DFT results

| crystal | space group | system | method | remark | result |
|---|---|---|---|---|---|
| gaseous Sn(vinyl)3 | - | name: trivinyltin | binary-encounter-Bethe (BEB) theory on Hartree-Fock orbitals with an ωB97M-V threshold | not checked against measurements | electron-impact TICS at 50 eV 18.2 Å²; electron-impact TICS at 70 eV 18.8 Å²; electron-impact TICS at 100 eV 17.9 Å²; electron-impact TICS at 200 eV 13.7 Å²; electron-impact TICS at 500 eV 7.86 Å²; electron-impact TICS at 1000 eV 4.72 Å² |
| H-covered AlN(000-1) | - | reaction Mg(C5H5)2(g) + H* → MgC5H5* + C5H6(g) (exchange with a surface group; the molecule's C atom bonds to the surface group's H atom, and the rest of the molecule stays on the surface) at a surface N atom, H on three top atoms in four, 1.00 nm² cell | ωB97M-V//r2SCAN+rVV10 | not checked against measurements | reactant adsorption energy (negative if bound) -0.86 eV; energy of the separated products relative to the separated reactants -0.11 eV; E_rxn with the gaseous product still adsorbed, relative to the separated reactants 0.22 eV |
| (111) face of bare gold | - | ordered monolayer of the thiol C4H10S (R-SH → RS* + ½ H2, R = butyl) | rev-vdW-DF2 | not checked against measurements; without the metal adatoms that real thiolates bind; without the herringbone reconstruction; a small difference, which magnifies errors | ΔE_rxn per additional molecule for a coverage change from 3.92 to 4.58 nm⁻² (exothermic if negative) -0.8 eV; ΔE_rxn per additional molecule for a coverage change from 4.58 to 5.49 nm⁻² (exothermic if negative) 0.1 eV |
| diamond cubic Si | Fd-3m | N on Si's site next to interstitial O, in its lowest form at each charge | HSE06 hybrid DFT | - | ε(1+/0) − E_v 0.32 eV; linear pressure coefficient of ε(+1/0) − E_VBM 53 meV/GPa; pressure coefficient of E_C − ε(+1/0) -71 meV/GPa |
| wurtzite-type AlN with zinc substituted on 8.33% and titanium on 8.33% of the cation sites | - | (0001) film, -1% biaxial strain, one Al40Zn4Ti4N48 SQS | DFT (PBEsol) | not checked against measurements | low-frequency dielectric constant for E ⊥ c, clamped cell 9.18; ε_33^S (static) 11.85 |
| rock salt GaN with Mg on 16.7% of the cation sites and Hf on 16.7% of the cation sites | - | stress-free, one quasi-random Ga32Mg8Hf8N48 cell | r2SCAN+rVV10 | not checked against measurements | lattice constant a 4.302 Å |
| amorphous InGaZnO4 of low density (5.53 g/cm³) | - | O atom (bonded to 1 In, 1 Ga and 2 Zn at 1.80 to 2.29 Å), defect-free, quenched sample 1 | r2SCAN meta-GGA | such values missed their lab check; a learned potential made the glass; the sign means little, as η is near 1 | ¹⁷O C_Q 2.28 MHz; EFG asymmetry parameter η 0.97 |
| gas-phase dissociative electron attachment e⁻ + Ta(NEt)H3 → Ta(NEt)H2 + H⁻ | - | - | ωB97M-V//ωB97X-D3(BJ) | not checked against measurements | thermodynamic energy threshold E_thr at 0 K 2.66 eV |
| hexagonal ZnO | P63mc, No. 186 | Li on Zn's site at the I1 stacking fault on (0001), charge state -1 | PBEsol on r2SCAN geometries | not checked against measurements | dopant segregation energy at the site closest to the fault plane, taken from the side of the polar fault with the lower dopant energy, negative values meaning segregation is favored 0.065 eV; dopant segregation energy at the most favorable site near the fault, taken from the side of the polar fault with the lower dopant energy, negative values meaning segregation is favored 0.004 eV |
| gas-phase reaction [LiCl]2 → 2 LiCl | - | - | a collision-limit estimate on PBE0-D3(BJ) | not checked against measurements | log10 of the upper-bound first-order rate constant (s⁻¹) in the high-pressure limit at 200 °C -7.0; log10 of the upper-bound first-order rate constant (s⁻¹) in the high-pressure limit at 300 °C -2.9; log10 of the upper-bound first-order rate constant (s⁻¹) in the high-pressure limit at 400 °C -0.1 |
| Mg in place of one Mo atom 3.0 Å below the Mo(100) surface | - | - | RPBE on rescaled rev-vdW-DF2 geometries | the same calculation in rev-vdW-DF2 missed its lab check on pure metals | E_sub (Mg replacing Mo, solid Mg and Mo as references) 0.69 eV |
| low-cristobalite SiO2 (101) facet terminated by single silanols at 4.9/nm² | - | surface O atom (bonded to Si, and to Hf of the adsorbate; 0.3 Å below the adsorbate-free surface's top heavy atom) beside the adsorbed product of the step O-HfCl3* + H2O → O-HfCl2(OH)* + HCl (earlier: HfCl4 binds at O-H and loses Cl as HCl), surface coverage 0.61 nm⁻² | HSE06 ΔSCF on r2SCAN+rVV10 geometries | its lab check passed, but had no case like this; the product may have lower forms | O 1s XPS binding energy referred to the vacuum level of the surface before adsorption and calibrated to a single measured peak 537.41 eV; O 1s relative binding energy (substrate line set to zero) -0.54 eV |
| chlorine interstitial (Cl_i) in amorphous In-Zn oxide with In:Zn = 1:3 | - | at a site where it rests at charge -1 as a chloride ion, with Cl bonded to Zn at 2.37 Å, Zn at 2.56 Å, Zn at 2.73 Å, Zn at 2.74 Å, Zn at 2.79 Å, Zn at 2.84 Å, Fermi level at the conduction band minimum, against ½Cl2 | HSE06 hybrid DFT | a learned potential made the glass; not checked against measurements; one site in one model; includes a lasting rearrangement of the glass | formation energy at charge -1 0.12 eV |
| hydroxyl-terminated α-Al2O3(0001) (15.3 μ-OH/nm²) | - | band of the bend of OH bonded to two Al (the highest in wavenumber of 4 such; one mode per cell) at the reacting site before the step O-H* + SiMe3Cl → O-SiMe3* + HCl, in-plane cell area of 1.4 nm² | r2SCAN+rVV10 | not checked against measurements | IR intensity per cell with the field normal to the surface 12 km/mol |
| gaseous AlCl2(NH3) | - | name: amminedichloroaluminium | ωB97M-V//ωB97X-D3(BJ) | not checked against measurements | VIE 7.21 eV; adiabatic ionization energy (AIE) 5.99 eV; electron affinity (vertical) 0.87 eV; adiabatic electron affinity for forming the anion as weakly bound fragments 1.55 eV; E(neutral) − E(anion) at the optimised anion geometry (weakly bound fragments) 3.17 eV |
| Al/Sc-terminated Al3Sc(111) with adsorbed CH3NCH | - | - | rev-vdW-DF2 | - | shortest C-Al distance (adsorbate C, surface Al) 1.98 Å; shortest C-Sc distance (adsorbate C, surface Sc) 2.39 Å; shortest N-Al distance (adsorbate N, surface Al) 1.96 Å; shortest N-Sc distance (adsorbate N, surface Sc) 2.35 Å; adsorbate C–H bond length 1.10 Å; length of the longest C-N bond within the adsorbed species 1.47 Å |
| WF6 + Si2Cl6 → W(SiCl3)F5 + SiCl3F (silylation, gas phase) | - | - | transition-state theory with Eckart tunneling on ωB97M-V//ωB97X-D3(BJ) | not checked against measurements | log10 k at 100 °C (high-pressure limit, k in cm³ molecule⁻¹ s⁻¹) -51.2; log10 k at 200 °C (high-pressure limit, k in cm³ molecule⁻¹ s⁻¹) -43.7; log10 k at 300 °C (high-pressure limit, k in cm³ molecule⁻¹ s⁻¹) -38.7; log10 k at 400 °C (high-pressure limit, k in cm³ molecule⁻¹ s⁻¹) -35.2 |
| tetragonal GeO2 | - | complex of a germanium vacancy and an oxygen vacancy, charge -1, spin 1/2, about Cs symmetry, nucleus: Ge with 6 O at 1.87 to 1.90 Å, 1.9 Å from the atom with the most spin | PBEsol on HSE06 geometries | the isotropic part lacks core polarization | a_iso(⁷³Ge) 11.5 MHz; ⁷³Ge axial hyperfine parameter b (defined by A∥ = a + 2b) 0.19 MHz |
| bare ruthenium(0001) | - | bis(cyclopentadienyl)ruthenium adsorbed on a full inhibitor layer of butanal (bound by butanal → C4H7O* + ½ H2; 3.8 per nm²), less one molecule per cell,, A = 1.57 nm² per cell | transition-state theory on rev-vdW-DF2//r2SCAN+rVV10 | not checked against measurements; with estimated vibrations | activation energy for molecular desorption from the Arrhenius equation at 250 °C 0.67 eV; 150 °C rate constant for desorption as the intact molecule, as log10(k/s⁻¹) 8.3; 250 °C rate constant for desorption as the intact molecule, as log10(k/s⁻¹) 9.8; 350 °C rate constant for desorption as the intact molecule, as log10(k/s⁻¹) 10.9 |
| a-HfO2 (6.7 OH/nm²) | - | (cyclopentadienyl)tris(dimethylamido)hafnium adsorbed on a full inhibitor layer of CF3COOH (bound by CF3COOH + OH* → C2O2F3* + H2O; 4.2 per nm²), A = 1.19 nm² per cell | HSE06-D3(BJ)//r2SCAN+rVV10 | not checked against measurements; one patch of a glass that a learned potential made | non-dissociative adsorption energy (negative if bound) -0.60 eV |
| an O vacancy with added 2 H near the interface of monoclinic HfO2(001) on amorphous SiO2 | - | 1.5 Å into the monoclinic HfO2 from interface 1 | r2SCAN meta-GGA | one site in one model; the passivant doesn't stay bonded at the defect; includes a wider rearrangement of the stack; its depth differs with its charge; the same calculation in HSE06 missed its lab check | ε(+4/+2) − E_VBM (monoclinic HfO2) 1.41 eV |
| isolated neutral O–Cl atom pair | - | lowest state found, referenced to the free atoms | scalar-relativistic Hartree-Fock | not checked against measurements | energy relative to the separated atoms at R = 0.8 Å 70.56 eV; energy relative to the separated atoms at R = 0.9 Å 37.80 eV; energy relative to the separated atoms at R = 1 Å 19.64 eV; energy relative to the separated atoms at R = 1.1 Å 9.715 eV; energy relative to the separated atoms at R = 1.2 Å 4.414 eV; energy relative to the separated atoms at R = 1.3 Å 1.699 eV |
| clean (110) surface of tungsten | - | N atom (in C8H23N4Zr; bonded to 2 C and Zr) of reacted Zr(NMe2)4 (split into C8H23N4Zr (on W) and H (on W)), surface coverage 0.88 nm⁻² | r2SCAN+rVV10 | other products may be lower | shortest N-C bond distance 1.44 Å; largest bonded N–C distance 1.45 Å; N–Zr bond length 2.09 Å; height h above the top non-H atom of the adsorbate-free slab 4.7 Å |
| Si3N4 on the polar faces of GaN | - | N atom (bonded to 3 Si at 1.66 to 1.78 Å; 2.6 Å from the defect's centre; 4.5 Å into the amorphous Si3N4 from the interface at the Ga face (0001) of GaN) at an N vacancy (charge +1; 5.5 Å into the amorphous Si3N4 from the interface at the Ga face (0001) of GaN) in a stack | HSE06 hybrid DFT | one small model of the interface | N IAO charge (ground state) -1.12 e |